{"compound": "Pt7GaGe2Bi2", "space_group": "I4/mmm", "method": "r2SCAN", "distance between the nearest platinum and germanium atoms [Å]": 2.43, "distance between the nearest platinum and gallium atoms [Å]": 2.77, "distance between the nearest platinum and bismuth atoms [Å]": 2.81}
{"compound": "Hf2ZrCo", "space_group": "Pnma", "method": "r2SCAN", "distance between the nearest hafnium and cobalt atoms [Å]": 2.53, "distance between the nearest zirconium and cobalt atoms [Å]": 2.53}
{"compound": "BaLaS2F", "space_group": "P4/nmm", "method": "r²SCAN+rVV10", "distance between the nearest lanthanum and sulfur atoms [Å]": 2.59, "distance between the nearest barium and fluorine atoms [Å]": 2.62}
{"compound": "Ba4PuO5", "space_group": "I4", "method": "r2SCAN", "distance between the nearest plutonium and oxygen atoms [Å]": 2.21, "distance between the nearest barium and oxygen atoms [Å]": 2.69}